5-layer stack of H-MoTe2 in AbA BcB AbA BcB CaC stacking, sites lettered from the bottom, anions in capitals; rev-vdW-DF2 with spin-orbit coupling (remark: not checked against measurements); conduction band minimum relative to the vacuum above (at 0.63 of the way from Γ to K): -4.229 eV; share of the conduction band minimum on layer 1 from the bottom: 12 %; share of the conduction band minimum on layer 2 from the bottom: 25 %; share of the conduction band minimum on layer 3 from the bottom: 39 %; share of the conduction band minimum on layer 4 from the bottom: 20 %; share of the conduction band minimum on layer 5 from the bottom: 5 %